Computed values

We ran Boltzmann equation in PET-MAD, on a structure that the potential relaxed and DFT didn't on hexagonal CaGa2P2 in P6_3/mmc, #194 (temperature: 300) and found that its mean lattice thermal conductivity κ_L at room temperature (BTE, machine learning potential) is 8.55 W m⁻¹ K⁻¹, its lattice thermal conductivity along the most conductive direction at room temperature from the Boltzmann transport equation with a machine-learned potential is 9.11 W m⁻¹ K⁻¹, its lattice thermal conductivity along the least conductive direction at room temperature (BTE, machine-learned potential) is 7.44 W m⁻¹ K⁻¹, its anisotropy factor κ_lat(max)/κ_lat(min) at room temperature from the BTE with MLIP force constants is 1.22, its average isotopically pure lattice thermal conductivity at room temperature (BTE, machine-learning potential) is 8.76 W m⁻¹ K⁻¹ and its mode-averaged relative phonon linewidth ⟨Γ/ω⟩ (MLFF + BTE, 300 K) is 0.95 %.